Computed values

Within HSE06, the (010) facet of ZrTiGe2O8 in Cmm2 (9.8 Å film) is found to have a calculated bandgap of 2.96 eV.
LuCu2Si2 in I4/mmm was studied in HSEsol+SOC, where its calculated bandgap equals 0.00 eV. As measured, it has a band gap of 0 eV (a metal, no gap).